Computed values

DD-PBE0 on HSE06 geometries gives the complex formed by substitutional Ti on the In site and substitutional N on the O site in cubic In2O3 (+1 charge state, spin-1/2, at the In site with 6 O neighbors at an average distance of 2.19 Å, near-C1 symmetry) (remark: this charge is never the stable one) a net unpaired spin on all indium atoms combined of 0.00 electrons, a net unpaired spin on all nitrogen atoms combined of 0.82 electrons, a net unpaired spin on all oxygen atoms combined of 0.21 electrons and a net unpaired spin on all titanium atoms combined of -0.03 electrons.
r2SCAN ΔSCF gives the complex formed by a C vacancy defect and substitutional Ti on the Si site in 4H-SiC (4H polytype, charge -2, on the C site with 4 Si at 1.88 to 1.90 Å and the Si site with 4 C at 1.88 to 1.89 Å, atom: C with 3 Si at 1.85 to 1.86 Å and 1 Ti at 2.19 Å, 2.2 Å from the defect) (remark: such values missed their lab check) a C 1s XPS chemical shift vs. the equivalent site in the defect-free crystal of -1.40 eV, a C 1s core-level binding energy shift relative to the average over C sites in the perfect crystal of -1.37 eV, an initial-state contribution to the C 1s core-level shift relative to the same site in the perfect crystal of -1.21 eV and a core-hole screening component of the carbon 1s XPS chemical shift vs. the same crystallographic site in the defect-free crystal of -0.19 eV.
r2SCAN+rVV10 gives a Cl atom (in Cl4Nb; bonded to Nb) of reacted NbCl5 (split into Cl4Nb (on Ir and O) and Cl (on Ir)) on 0.25 ML O(fcc)/Ir(111)-(2×2) (surface coverage 0.98 nm⁻²) (remark: other products may be lower) a bonded Cl–Nb distance of 2.32 Å and a z − z(top heavy atom of the adsorbate-free surface) of 3.4 Å.
r2SCAN+rVV10//rev-vdW-DF2 gives the reaction Al(N(CH3)2)2I* → Al(N(CH3)2)2* + I* on Al/Cu-terminated η2-CuAl(001) (axes b < c < a) (remark: the same calculation in rev-vdW-DF2 missed its lab check) a reaction barrier measured from the adsorbed reactant of 0.65 eV and an apparent activation barrier, referenced to the gas-phase reactant of -2.76 eV.
G0W0@ωB97X-D3(BJ)//ωB97X-D3(BJ) gives gaseous Se(NH2)(NEtMe) (name: amido(ethylmethylamido)selenium) an E_B of occupied level 1 (numbered from the HOMO, degenerate levels grouped) of 8.6 eV, an E_B of occupied level 2 (numbered from the HOMO, degenerate levels grouped) of 9.0 eV, an E_B of occupied level 3 (numbered from the HOMO, degenerate levels grouped) of 9.9 eV, an E_B of occupied level 4 (numbered from the HOMO, degenerate levels grouped) of 12.1 eV, an E_B of occupied level 5 (numbered from the HOMO, degenerate levels grouped) of 12.7 eV and an E_B of occupied level 6 (numbered from the HOMO, degenerate levels grouped) of 13.3 eV.
HSE06 on r2SCAN geometries predicts that a Zn atom (neighbours O at 1.86 and 1.92 Å; H at 1.67 and 2.10 Å; nearest metal Zn at 2.82 Å; 1.59 Å from the defect) at an O vacancy holding two H (charge 0; as two H on metals; the missing O was bonded to 1 Ga and 3 Zn; nearest metals Zn at 1.6 Å, Ga at 2.0 Å, Zn at 2.2 Å, Zn at 2.3 Å and Ga at 3.3 Å) in amorphous Ga-Zn-O with Ga:Zn = 1:5 (remark: such values missed their lab check; a learned potential made the glass) has a nuclear quadrupole coupling constant C_Q of ⁶⁷Zn of 46.2 MHz and a η (EFG) of 0.54.
RPBE//rev-vdW-DF2 predicts that the dissociation step Si3H8(a) → SiH3SiH2(a) + SiH3(a) on the Si-terminated NbSi2(10-12) slab with extra Si preadsorbed at an areal density of 13.7 nm⁻² (lateral cell area: 1.53 nm²) (remark: the layer has a lower arrangement that the search missed; the reactant is unbound in this method, so this means little) has a reaction barrier measured from the adsorbed reactant of 1.10 eV.
harmonic transition-state theory on rev-vdW-DF2 predicts that AlH(CH3)2* dissociation to AlH(CH3)* + CH3* on Rh-precovered RhAl(110) (Al/Rh termination, 15.8 Rh adatoms nm⁻²) (lateral cell area: 1.01 nm²) (remark: this method missed its lab check on clean surfaces' barriers; the barrier may be far too high, as the top wasn't joined to the reactant; no saddle, as the path falls straight to the products) has a log₁₀ of the surface reaction probability per collision from the gas phase at 300 °C of 0.0.
RPBE at r2SCAN's lattice predicts that the complex formed by substitutional Nb on the Sn site and substitutional N on the O site in tetragonal rutile SnO2 (Cs geometry, charge q = 0) has a length of the defect's N-Nb bond of 1.868 Å.
r2SCAN + transition-state theory predicts that an O vacancy in amorphous In-Ga oxide (In:Ga = 2:1) (180-atom sample no. 4) (remark: a learned potential made the glass; not checked against measurements) has a log₁₀(D₀ / cm² s⁻¹) for charge state +2, 100–400 °C of -1.0.
RPBE + harmonic transition-state theory on rescaled r2SCAN geometries and vibrations gives B migration by the interstitial mechanism in Ti2CN [I41/amd] (in the fastest direction, within the (001) plane) (remark: not checked against measurements; most of the impurity would be trapped at vacancies, so a measured diffusivity would be lower) a log10 of the diffusion coefficient in m²/s at 100 °C of -22.1, a log10 of the diffusion coefficient in m²/s at 400 °C of -15.3, a log10 of the diffusion coefficient in m²/s at 800 °C of -12.1, an apparent activation energy of the diffusion coefficient at 400 °C of 1.13 eV and a common logarithm of the diffusion frequency factor D₀ in m²/s at 400 °C of -6.8.
r2SCAN + one-dimensional multiphonon theory with HSE06 coupling predicts that substitutional Ge on the La site in hexagonal La2O3 [P-3m1] (total spin moment of 1 μB in the -2 charge state and 0 μB in the -3 charge state) (remark: one charge is never the lowest (negative U); it has rearranged away from the named sites; such values missed their lab check badly, and real capture can be far faster) has an electron capture cross section by direct multiphonon emission at 300 K for the defect in charge state -2 of 5.6e-18 cm².
r2SCAN+rVV10 gives a gain peak (mostly the O-H stretch of weakly hydrogen-bonded OH bonded to Si) in the infrared difference spectrum (after less before, reacting groups only, field normal to the surface, 20 cm-1 line width) of the step O-H* + O-Ru(EtCp)* → (O)2Ru* + EtCpH (earlier: Ru(EtCp)(dmpd) binds at O-H and loses dmpd as Hdmpd; dmpd = 2,4-dimethylpentadienyl) on a-SiO2 (4.1 OH/nm²) (A_cell = 1.5 nm²) (remark: not checked against measurements; one small patch, and a learned potential made the glass; the product may have lower forms) a per-cell gain in infrared absorption intensity, given as that of one equally tall line of 56 km/mol.
DD-r2SCAN predicts that C on Si's site next to Sb on Si's site in diamond cubic Si [Fd-3m] (net spin 0 μB at charge +1 and 1 μB at charge 0) (remark: the pair isn't bound at some charges; such values missed their lab check) has a Franck–Condon relaxation energy in charge state +1 after a vertical transition from charge state 0 of 0.50 eV, a dimensionless Huang–Rhys coupling constant S for the defect relaxing in charge state +1 from its charge 0 geometry of 14, an effective mode energy in charge state +1, one-dimensional +1/0 configuration coordinate of 37 meV, an effective mode energy in charge state 0, one-dimensional +1/0 configuration coordinate of 21 meV and an emission linewidth at 0 K for hole capture by the 0 charge state of 0.27 eV.
r2SCAN with HSE06 band edges gives the Co interstitial in MgAl2O4 spinel (remark: a lower state may be missing; the carriers may be the host's own; a charge may not be stable) a most positive stable charge state of 4 e.
DD-RSH-CAM predicts that the Pt interstitial in Ga3AlP4 [P-43m] (atomically ordered alloy) (remark: a lower state may be missing; this method missed its lab check on levels) has a full width at half maximum of the emission band at 300 K for electron capture at charge +1 of 0.31 eV.